HSE06 hybrid DFT gives an isolated sheet of Ge$_{2}$Bi$_{2}$S$_{5}$ (remark: doubtful) a hole effective mass (harmonic mean over directions) of 2.595 mₑ.

r2SCAN meta-GGA predicts that Sc$_{5}$In$_{2}$N$_{7}$ [C2/m] (C2/m site ordering, fraction of unlike pairs = 38%) has a hole effective mass (harmonic mean over directions) of 0.894 mₑ.

DFT-LDA gives SnBr2 [Pnma] (+3% uniaxial strain along [001], other dimensions held) a hole effective mass (harmonic mean over directions) of 0.890 mₑ, a strain-induced change in total energy of 1.779 meV per atom and a uniaxial tensile stress (negative in compression) of 0.611 GPa.

r2SCAN meta-GGA predicts that SrCaSb [I4/mmm] has a hole effective mass (harmonic mean over directions) of 1.472 mₑ.

LAK predicts that Sn$_{3}$P$_{2}$Se$_{6}$ [P$\bar{3}$] (remark: doubtful: the gap is so narrow that the bands may be inverted) has a hole effective mass (harmonic mean over directions) of 0.214 mₑ.

rVV10 gives CH$_{2}$ClI [Pna2$_{1}$] a hole effective mass (harmonic mean over directions) of 2.668 mₑ.

DFT-LDA predicts that SrMoO$_{4}$ [I4$_{1}$/a] (pressure: 16 GPa) (remark: doubtful) has a hole effective mass (harmonic mean over directions) of 2.041 mₑ.

v2-sregTM gives XeC2O4F2 [C2/m] (at 1 GPa) (remark: doubtful) a hole effective mass (harmonic mean over directions) of 4.014 mₑ.